DFT results

formula  space group  case  functional  remark  result
Rh5Pt3  P4/mmm, #123  (110)-oriented surface, 5.7 Å thin film  HSE  doubtful  DOS within ~0.2 eV of EF 0.859 states/eV per atom
CaSc2Pd2  P4/mbm  -  HSE  -  calculated Eg 0.00 eV
MgY3Ir2RhZn2  Amm2, #38  (010)-oriented surface, 6.2 Å thin film  r²SCAN  -  DOS within ~0.2 eV of EF 0.586 states/eV per atom
Ir2AlInO8  P-1, #2  -  MACE-MPA-0 (machine-learned potential)  -  bulk modulus K 187 GPa
WSe6ICl6  P-1  -  r²SCAN  -  DOS within ~0.4 eV of EF 0.547 states/eV per atom
Zr2Rh2Au  P4/mbm, #127  (100)-oriented surface, 3.7 Å thin film  optB86b-vdW  doubtful: it includes the strain energy of another functional's geometry  surface energy γ 2.04 J/m2
Sr2PtAl  R3m  neutral Al vacancy, 28-atom cell, from the pure elements  GGA-PBEsol  -  E_form 1.10 eV
Ni3AgAl4  P4/mmm, #123  (110)-oriented surface, 10.2 Å thin film  GGA-PBEsol  -  DOS within ~0.2 eV of EF 0.394 states/eV per atom
LaPtPdAl2  P4/nmm, #129  -  r²SCAN  -  unit cell dimension a 4.419 Å; c 10.03 Å; D_calc 8.380 g/cm3; average distance from each atom to its closest neighbor 2.681 Å; shortest interatomic distance 2.490 Å
Y3PdAg2  P-3m1, #164  (11-20)-oriented surface, 5.0 Å thin film  HSE  doubtful: it includes the strain energy of another functional's geometry  surface energy γ 0.99 J/m2
YTi2Co3  P4/mmm  (110) surface, 8.4 Å film  r²SCAN+rVV10  -  DOS within ~0.2 eV of EF 0.918 states/eV per atom
Zr2Zn3  Fdd2, #43  (100)-oriented surface, 6.9 Å thin film  r²SCAN  -  workfunction 3.71 eV